With optB88-vdW//rev-vdW-DF2, we obtain for the reaction Al(CH3)ClI* → Al(CH3)I* + Cl* on Al-terminated Al3Ta(110) (remark: the same calculation in rev-vdW-DF2 missed its lab check; no saddle was found on the path; the top lies below the separated reactants or products) an Ea along the proposed path (from the adsorbed reactant) of 0.37 eV and a maximum energy along the proposed reaction path, relative to the gas-phase reactant of -1.71 eV.